Calculated properties

Pt4Na3Ge4 (I-43m, cubic), H interstitial (H_i) / r2SCAN / change of the cell's net moment with one H atom added: 0.00 μB
BaAl2Si2O8 (P-3) / DD-RSH-CAM with spin-orbit coupling / calculated band gap: 9.51 eV
Mg3Li2Ge2Se8 (P21/m, monoclinic) / r2SCAN / density: 4.21 g/cm³ / energy above competing phases: 47 meV/atom / cohesive energy: 3.40 eV/atom
(110)-oriented LaI2Cl surface (I4/m, tetragonal) / r2SCAN / surface energy: 0.05 J/m²
C14 HfAl2 (P63/mmc), (0001) surface / r2SCAN / surface energy: 1.70 J/m²
ScGa3O6 (Pna21) / r2SCAN / shear modulus: 55 GPa / Young's modulus: 147 GPa
Hf2N2S (P-3m1, trigonal) / r²SCAN+rVV10 / bulk modulus: 182 GPa
Ni6GeO8 (Fm-3m, cubic) / r²SCAN+U / largest atomic moment: 1.67 μB / magnetisation: 0.00 T / lead of parallel spins over the best other order: -98.5 meV per magnetic atom